Simulation summary

amorphous In-Ga-Zn-O (In:Ga:Zn = 3:2:1), Ga atom (bonded to 4 O; 3.85 Å from the defect) at interstitial H (charge -1; as a hydroxyl; nearest metals Ga at 2.3 Å, Ga at 2.6 Å, Zn at 2.6 Å, Ga at 2.7 Å and In at 2.9 Å) / r2SCAN (remark: not checked against measurements; a learned potential made the glass; it may ionize in a larger cell; metals trap two of the electrons, and in HSE06 such forms are almost never as stable as charge +1; without the cell's charged background, about 0.2 eV higher per unit of positive charge; with the core hole its sign may differ) / initial-state Ga 1s core-level binding energy shift relative to the Ga average in the defect-free film: -0.04 eV / Ga 1s binding energy shift without final-state effects, relative to the same atom in the absence of the defect: -0.11 eV
In-Ga-O in the amorphous phase (In:Ga at. ratio 2:1), O atom (bonded to 3 In and 1 Ga; 3.51 Å from the defect) at interstitial H (charge -1; as H on metal; nearest metals Ga at 1.6 Å, In at 2.3 Å, In at 2.9 Å, In at 3.5 Å and In at 3.6 Å) / r2SCAN (remark: such values missed their lab check; a learned potential made the glass; usually not the lowest form at this charge; includes a lasting rearrangement of the glass; the sign means little, as η is near 1) / ¹⁷O quadrupole coupling constant (C_Q): -2.63 MHz / asymmetry parameter of the nuclear quadrupole interaction: 0.91